First-principles data

1. Si (space group Fd-3m), In on Si's site at the perfect screw dislocation, Burgers vector 1/2⟨110⟩, line along ⟨110⟩, core structure: glide set, reconstructed with a double period, one defect per 15.4 Å of line: r²SCAN (remark: this method missed its lab check) binding energy to the dislocation (positive if they attract, charge -1) 0.54 eV, binding energy to the dislocation (positive if they attract, charge 0) 0.72 eV